DFT results

CaAu2Al in R-3m, #166 by HSEsol => calculated band gap 0.00 eV
Hf4Co2CuRh in P4/mmm, #123 by MS-PBEl (remark: doubtful: it includes the strain energy of another functional's geometry) => energy relative to the composition-weighted average of Hf2CoRh and Hf2CoCu in their P4/mmm forms -46.43 meV per atom
WSi7C8 in Pm, #6, Ge_C (site 2 of 8), 1 of 16 replaced by rVV10 (remark: doubtful: it includes the strain energy of another functional's geometry) => substitutional energy 3.98 eV
ZrPd2O6 in P-31m, #162 by HSE => calculated largest energy gap near the Fermi level 2.892 eV, calculated gap between the highest occupied and lowest unoccupied levels 2.892 eV
Ag3Cu in R-3m, #166 by r²SCAN => cell parameter a 2.847 Å, lattice parameter c 54.51 Å, D_calc 10.08 g/cm^3, mean nearest-neighbour (NN) spacing 2.711 Å, shortest nearest-neighbor distance 2.462 Å
PtPdAg14 in Amm2, #38, Pt_Ag^× (site 2 of 7), 32-site supercell, all Δμ = 0 relative to the elemental phases by SevenNet-l3i5 (machine-learned potential) => defect formation energy 0.06 eV
YbVO3(001) surface in Pnma, #62, thickness t = 7.8 Å by GGA-PBEsol => electronic density of states near the Fermi level (within about 0.2 eV) 1.010 states/eV per atom, spin polarization ratio near the Fermi energy 92.43 %, highest spin moment of any atom 1.110 μB
Cu6Al(10-11) surface in R-3m, #166, thickness t = 11.2 Å by r²SCAN => E_surf 1.42 J/m2